H-Ge(111) surface with each top Ge atom singly terminated, etch step (*Ge)SiH2F → *GeH + SiHF(g) (SiHF leaving), in-plane cell area of 1.25 nm²; r2SCAN+rVV10 (remark: the saddle covers only part of the step); zero-point correction to the activation barrier -0.08 eV